1. Mn3PdGa8 in P4/mmm, No. 123: r2SCAN maximum atomic magnetic moment μ_max 3.13 μ_B, net magnetization 0.09 T, magnitude of the spin polarization at the Fermi level 20 %, energy change from FM to the most stable non-FM ordering -141 meV per magnetic atom